Calculated properties

Task: estimate the r²SCAN result for the Cu adatom on CuAl(11-1) (C2/m, Al termination) (lowest-energy p(1×1) displacement pattern found for the top atoms, Miller indices for β = 125°) (remark: not checked against measurements; another, rearranged cut of this plane is lower; this form of the face wouldn't be stable in equilibrium).
Answer: Vineyard attempt frequency across [1-10] 6.0 THz and unstable-mode frequency at the saddle point, across [1-10] (magnitude) 1.4 THz

Q: What does r²SCAN give for the Si adatom on Si-terminated C40 TaSi2(10-10) (top atoms shifted to the lowest form found in the cut's own cell) (remark: not checked against measurements; its lowest form is Si vacancy plus 2 × Si adatom; a lower path may exist; this form of the face wouldn't be stable in equilibrium)?
A: The hTST prefactor for jumps in the [010] direction is 35 THz and the magnitude of the imaginary phonon frequency at the diffusion saddle point, along [010] is 2.8 THz.

Q: What does r²SCAN give for the Si vacancy on Si-terminated C49 HfSi2(021) (ideal cut) (remark: not checked against measurements; another, rearranged cut of this plane is lower; this ideal face wouldn't be stable in equilibrium)?
A: The Vineyard attempt frequency across [100] is 19 THz and the unstable-mode frequency at the saddle point, across [100] (magnitude) is 2.9 THz.

Q: What does r²SCAN give for the Al vacancy on Al-terminated L12 Al3Lu(110) (without reconstruction, thermodynamically most stable termination) (remark: not checked against measurements; a lower path may exist; this ideal face wouldn't be stable in equilibrium)?
A: The Vineyard attempt frequency across [001] is 9.2 THz and the unstable-mode frequency at the saddle point, across [001] (magnitude) is 4.2 THz.

Q: What does r²SCAN give for the Al adatom on Al/Ta-terminated D022 Al3Ta(112) (unreconstructed surface) (remark: not checked against measurements; uses lower magnetic states in which it wasn't relaxed)?
A: The Vineyard attempt frequency across [11-1] is 3.1 THz and the unstable-mode frequency at the saddle point, across [11-1] (magnitude) is 2.6 THz.

Task: estimate the r²SCAN result for the Al adatom on Al-terminated fluorite AuAl2(111) (without reconstruction, thermodynamically most stable termination) (remark: not checked against measurements; this ideal face wouldn't be stable in equilibrium).
Answer: ν* (Vineyard) 7.9 THz and magnitude of the imaginary frequency at the saddle point 2.3 THz

Q: What does r²SCAN give for the aluminum vacancy at the lutetium-terminated (100) face of Al2Lu in the C15 structure (without reconstruction, thermodynamically most stable termination) (remark: not checked against measurements; its lowest form is Lu vacancy plus Lu on Al's site; uses lower magnetic states in which it wasn't relaxed; this ideal face wouldn't be stable in equilibrium)?
A: The Vineyard attempt frequency (along the slower of two perpendicular surface axes) is 170 THz and the magnitude of the saddle's imaginary frequency (along the slower of two perpendicular surface axes) is 2.1 THz.

Q: What does r²SCAN give for the Mo vacancy on Mo/Si-terminated A15 Mo3Si(211) (without reconstruction, thermodynamically most stable termination) (remark: not checked against measurements; this ideal face wouldn't be stable in equilibrium)?
A: The Vineyard attempt frequency across [01-1] is 53 THz and the unstable-mode frequency at the saddle point, across [01-1] (magnitude) is 1.7 THz.

Task: estimate the r²SCAN result for the Y vacancy on Al-terminated D019 Al3Y(10-11) (without reconstruction, thermodynamically most stable termination) (remark: not checked against measurements; its lowest form is Al vacancy plus Al on Y's site; a lower path may exist; may not be converged with the cell's size; this ideal face wouldn't be stable in equilibrium; an unusually large prefactor, for which the harmonic approximation is untested).
Answer: hTST prefactor for jumps in the [010] direction 11000 THz

Q: What does r²SCAN give for the Al adatom on Al-terminated D513 Ni2Al3(0001) (without reconstruction, thermodynamically most stable termination) (remark: not checked against measurements; uses lower magnetic states in which it wasn't relaxed; this ideal face wouldn't be stable in equilibrium)?
A: The ν* (Vineyard) is 12 THz and the magnitude of the imaginary frequency at the saddle point is 2.2 THz.

Task: estimate the r²SCAN result for the Si vacancy on Ru/Si-terminated CsCl-type RuSi(110) (ideal cut) (remark: not checked against measurements).
Answer: Vineyard attempt frequency across [001] 9.0 THz and unstable-mode frequency at the saddle point, across [001] (magnitude) 3.7 THz

Task: estimate the r²SCAN result for the Si adatom on Si-terminated fluorite CoSi2(311) (ideal cut, lowest-energy termination) (remark: not checked against measurements; the vibrations may not be converged with the k-points; this ideal face wouldn't be stable in equilibrium).
Answer: hTST prefactor for jumps in the [0-11] direction 6.7 THz

Task: estimate the r²SCAN result for the Si adatom on YSi(010) (CrB-type, Y-terminated) (without reconstruction, thermodynamically most stable termination) (remark: not checked against measurements; this ideal face wouldn't be stable in equilibrium).
Answer: hTST prefactor for jumps in the [001] direction 9.2 THz and magnitude of the imaginary phonon frequency at the diffusion saddle point, along [001] 2.5 THz

Q: What does r²SCAN give for the Al adatom on Al-terminated L12 Al3Sc(210) (without reconstruction, thermodynamically most stable termination) (remark: not checked against measurements; this ideal face wouldn't be stable in equilibrium)?
A: The hTST prefactor for jumps in the [001] direction is 3.4 THz and the magnitude of the imaginary phonon frequency at the diffusion saddle point, along [001] is 1.7 THz.

Q: What does r²SCAN give for the Al vacancy on Al-terminated θ-CuAl2(001) (without reconstruction, thermodynamically most stable termination) (remark: not checked against measurements)?
A: The ν* (Vineyard) is 9.8 THz and the magnitude of the imaginary frequency at the saddle point is 2.6 THz.

Q: What does r²SCAN give for Rh_ad on Rh/Si-terminated RhSi(101) (MnP type) (lowest-energy surface reconstruction found within the (1×1) cell) (remark: not checked against measurements; uses lower magnetic states in which it wasn't relaxed)?
A: The hTST prefactor for jumps in the [010] direction is 6.8 THz and the magnitude of the imaginary phonon frequency at the diffusion saddle point, along [010] is 1.3 THz.

Task: estimate the r²SCAN result for the Ti atom adsorbed on the Si/Ti-terminated (001) surface of C49 TiSi2 (unreconstructed surface) (remark: not checked against measurements; its lowest form is Ti on Si's site plus Si adatom; a lower path may exist; uses lower magnetic states in which it wasn't relaxed; this ideal face wouldn't be stable in equilibrium).
Answer: Vineyard attempt frequency across [100] 140 THz and unstable-mode frequency at the saddle point, across [100] (magnitude) 2.7 THz

Task: estimate the r²SCAN result for the Ni adatom on Ni/Si-terminated fluorite NiSi2(110) (ideal cut) (remark: not checked against measurements; a lower path may exist; this ideal face wouldn't be stable in equilibrium).
Answer: Vineyard attempt frequency across [-110] 5.7 THz and unstable-mode frequency at the saddle point, across [-110] (magnitude) 2.4 THz

Q: What does r²SCAN give for a surface Zr vacancy on Si/Zr-terminated ZrSi(001) (CrB structure) (unreconstructed surface) (remark: not checked against measurements; a lower path may exist; uses lower magnetic states in which it wasn't relaxed; this ideal face wouldn't be stable in equilibrium)?
A: The Vineyard attempt frequency across [100] is 68 THz and the unstable-mode frequency at the saddle point, across [100] (magnitude) is 2.4 THz.

Q: What does r²SCAN give for the Si adatom on Nb/Si-terminated C40 NbSi2(11-20) (ideal cut, lowest-energy termination) (remark: not checked against measurements; this ideal face wouldn't be stable in equilibrium)?
A: The hTST prefactor for jumps in the [001] direction is 44 THz and the magnitude of the imaginary phonon frequency at the diffusion saddle point, along [001] is 2.3 THz.

Task: estimate the r²SCAN result for the Ru(10-11) surface vacancy (hcp phase) (without reconstruction, thermodynamically most stable termination) (remark: not checked against measurements; may include the magnetism of the slab's underside; uses lower magnetic states in which it wasn't relaxed).
Answer: hTST prefactor for jumps in the [010] direction 13 THz and magnitude of the imaginary phonon frequency at the diffusion saddle point, along [010] 1.5 THz

Q: What does r²SCAN give for the Mo adatom on bcc Mo(111) (ideal cut) (remark: not checked against measurements; this ideal face wouldn't be stable in equilibrium)?
A: The ν* (Vineyard) is 52 THz and the magnitude of the imaginary frequency at the saddle point is 2.2 THz.

Q: What does r²SCAN give for Ir_ad on Ir/Si-terminated IrSi(010) (MnP type) (unreconstructed surface) (remark: not checked against measurements; the perfect crystal would probably distort at 0 K; may include the magnetism of the slab's underside; uses lower magnetic states in which it wasn't relaxed; this ideal face wouldn't be stable in equilibrium; the crystal distorts easily, so it may depend on the cell)?
A: The hTST prefactor for jumps in the [100] direction is 6.1 THz and the magnitude of the imaginary phonon frequency at the diffusion saddle point, along [100] is 1.8 THz.